Task: estimate the PBEsol result for Si: silicon with 2 C added and 4 Si removed, in charge state −2, structure 3c7b0e.
Answer: energy from the start -1.91 eV